Calculated properties

SrCa2N2 (space group P-3m1, #164), (11-20) face, d_slab = 5.9 Å / r2SCAN+rVV10 / ionization potential (IP) 2.94 eV